intermediate species in the vapor-phase ligand exchange of WO2Cl2 with BH3 producing WH(O)2Cl and BH2Cl, singlet, whose only reacting bonds are the old W-Cl and the new W-H, off the path by PW6B95-D3(BJ)//ωB97X-D3(BJ) (remark: not checked against measurements) -> enthalpy relative to the separated reactants at 298 K -100.5 kJ/mol
reactant complex of the gas-phase protolysis Ir(EtCp)(chd) + HCOOH → Ir(HCOO)(chd) + EtCpH, singlet; EtCpH: 1-ethylcyclopentadiene, chd: 1,3-cyclohexadiene by PBE0-D3(BJ)//ωB97X-D3(BJ) (remark: not checked against measurements) -> enthalpy relative to the separated reactants at 298 K -29.9 kJ/mol
the reactant complex of the gas-phase ligand exchange InCl3 + Zn(C2H5)2 → In(C2H5)Cl2 + Zn(C2H5)Cl, singlet by ωB97M-V//ωB97X-D3(BJ) (remark: not checked against measurements) -> enthalpy relative to the separated reactants at 298 K -38.8 kJ/mol
prereactive complex in the gas-phase abstraction reaction of RuF5 with SiCl3 forming RuF4 and SiCl3F, quintet by PBE0-D3(BJ)//ωB97X-D3(BJ) (remark: not checked against measurements) -> enthalpy relative to the separated reactants at 298 K -74.4 kJ/mol
gas-phase Rh(CH$_2$CHCH$_2$)$_3$ + Si$_2$H$_6$ ligand-exchange product complex before dissociation into RhH(CH$_2$CHCH$_2$)$_2$ and CH$_2$CHCH$_2$SiH$_2$SiH$_3$, singlet by PBE0-D3(BJ)//ωB97X-D3(BJ) (remark: not checked against measurements) -> enthalpy relative to the separated reactants at 298 K -30.2 kJ/mol
the reactant complex of the gas-phase reaction CH3C(O)OH + SiCl(OSiH3)3 → HCl + Si(OSiH3)3(OC(O)(CH3)), singlet; second reactant: a molecular model of a chloride; surface modeled: silica by ωB97M-V//ωB97X-D3(BJ) (remark: not checked against measurements) -> enthalpy relative to the separated reactants at 298 K -37.6 kJ/mol
reactant complex of the gas-phase abstraction Ru(Me-amd)2(CO)2 + H → Ru(CH3NC(CH2)NCH3)(Me-amd)(CO)2 + H2, doublet; Me-amd: N,N'-dimethylacetamidinate by r2SCAN-D4//ωB97X-D3(BJ) (remark: not checked against measurements) -> enthalpy relative to the separated reactants at 298 K -3.5 kJ/mol
gas-phase MoF$_5$ + Si$_2$H$_6$ ligand-exchange product complex before dissociation into MoHF$_4$ and SiH$_3$SiH$_2$F, doublet by PW6B95-D3(BJ)//ωB97X-D3(BJ) (remark: not checked against measurements) -> enthalpy relative to the separated reactants at 298 K -60.3 kJ/mol
initial complex formed between SiHCl3 and (CH3)2NNH2 in the gas phase before protolytic cleavage to SiHCl2NHN(CH3)2 and HCl, multiplicity = 1 by ωB97M-V//ωB97X-D3(BJ) (remark: not checked against measurements) -> enthalpy relative to the separated reactants at 298 K -28.9 kJ/mol
the product complex of the gas-phase reaction CH3CH2OH + Si(O)(OSiH3)3 → CH3CHOH + Si(OH)(OSiH3)3, doublet; second reactant: a molecular model of a non-bridging oxygen, which is an Si-O radical; surface modeled: silica by PBE0-D3(BJ)//ωB97X-D3(BJ) (remark: not checked against measurements) -> enthalpy relative to the separated reactants at 298 K -151.9 kJ/mol
reactant complex of the gas-phase protolysis Pt(CH3)2(cod) + HCOOH → Pt(HCOO)(CH3)(cod) + CH4, singlet; cod: 1,5-cyclooctadiene by PW6B95-D3(BJ)//ωB97X-D3(BJ) (remark: not checked against measurements; a run didn't converge) -> enthalpy relative to the separated reactants at 298 K -33.6 kJ/mol
intermediate complex in the gas-phase conversion of RhCl(PF3)2 and SiH2Cl2 into Rh(SiHCl2)(PF3)2 and HCl, singlet, containing the reactant's Rh–Cl bond and the product's Rh–Si bond but no other reacting bond by PW6B95-D3(BJ)//ωB97X-D3(BJ) (remark: not checked against measurements) -> enthalpy relative to the separated reactants at 298 K -92.8 kJ/mol
product complex of the gas-phase silylation Mo(N(CH3)2)4 + SiH4 → Mo(N(CH3)2)3(SiH3) + HN(CH3)2, singlet by ωB97M-V//ωB97X-D3(BJ) (remark: not checked against measurements) -> enthalpy relative to the separated reactants at 298 K 24.5 kJ/mol
the reactant complex of the gas-phase ligand exchange SiH2Cl2 + Al(C2H5)3 → SiHCl2CH2CH3 + AlH(C2H5)2, singlet by r2SCAN-D4//ωB97X-D3(BJ) (remark: not checked against measurements) -> enthalpy relative to the separated reactants at 298 K -24.6 kJ/mol
the reactant complex of the gas-phase ligand exchange WCl6 + AlH3 → WHCl5 + AlH2Cl, singlet by PW6B95-D3(BJ)//ωB97X-D3(BJ) (remark: not checked against measurements) -> enthalpy relative to the separated reactants at 298 K -37.4 kJ/mol
product complex of the gas-phase ligand exchange Mo(CH2CHCH2)Cp(CO)2 + SiH2Cl2 → MoCpCl(CO)2 + SiH2ClCH2CHCH2, singlet by PBE0-D3(BJ)//ωB97X-D3(BJ) (remark: not checked against measurements) -> enthalpy relative to the separated reactants at 298 K 14.4 kJ/mol
the reactant complex of the gas-phase abstraction WH2Cp2 + NH2 → WHCp2 + NH3, doublet by PBE0-D3(BJ)//ωB97X-D3(BJ) (remark: not checked against measurements; strong spin-orbit coupling is left out) -> enthalpy relative to the separated reactants at 298 K -15.5 kJ/mol
intermediate in the gas-phase ligand-exchange reaction Ni(CH$_2$CHCH$_2$)$_2$ + Al(CH$_3$)$_3$ → Ni(CH$_2$CHCH$_2$)(CH$_3$) + Al(CH$_2$CHCH$_2$)(CH$_3$)$_2$, singlet, with both the old and the new bonds by PBE0-D3(BJ)//ωB97X-D3(BJ) (remark: not checked against measurements) -> enthalpy relative to the separated reactants at 298 K -32.1 kJ/mol
post-reactive complex in the gas-phase abstraction reaction of H atoms with HfF$_4$ to give HfF$_3$ and HF, doublet by PW6B95-D3(BJ)//ωB97X-D3(BJ) (remark: not checked against measurements; strong spin-orbit coupling is left out) -> enthalpy relative to the separated reactants at 298 K 64.2 kJ/mol
an intermediate of the gas-phase ligand exchange Co(CH2CHCH2)(CO)3 + AlH3 → CoH(CO)3 + AlH2(CH2CHCH2), singlet, with both the old and the new bonds, off the path by ωB97M-V//ωB97X-D3(BJ) (ωB97X-V for some structures) (remark: not checked against measurements) -> enthalpy relative to the separated reactants at 298 K -56.5 kJ/mol
post-reaction complex for the gas-phase ligand metathesis AlCl3 + AlI3 → AlCl2I + AlClI2, multiplicity = 1 by PBE0-D3(BJ)//ωB97X-D3(BJ) (remark: not checked against measurements) -> enthalpy relative to the separated reactants at 298 K -125.1 kJ/mol
reactant complex of the gas-phase reaction Zr(N(CH3)2)4 + cyclo[NHSiH2NHSiH2] → Zr(NHSiH2NHSiH2N(CH3)2)(N(CH3)2)3, singlet; second reactant: a molecular model of a silazane ring of two Si; surface modeled: silicon nitride by PW6B95-D3(BJ)//ωB97X-D3(BJ) (remark: not checked against measurements; a structure keeps a stray imaginary mode) -> enthalpy relative to the separated reactants at 298 K -73.2 kJ/mol
the reactant complex of the gas-phase oxidative addition RhCl(CO)2 + N2H4 → Rh(NH2)2Cl(CO)2, singlet by r2SCAN-D4//ωB97X-D3(BJ) (remark: not checked against measurements) -> enthalpy relative to the separated reactants at 298 K -161.8 kJ/mol
product complex of the gas-phase reaction HCl + Si(OH)3(Si(OH)3) → SiH(OH)3 + SiCl(OH)3, singlet; second reactant: a molecular model of an oxygen vacancy, which is an Si-Si bond; surface modeled: silica by PBE0-D3(BJ)//ωB97X-D3(BJ) (remark: not checked against measurements) -> enthalpy relative to the separated reactants at 298 K -158.3 kJ/mol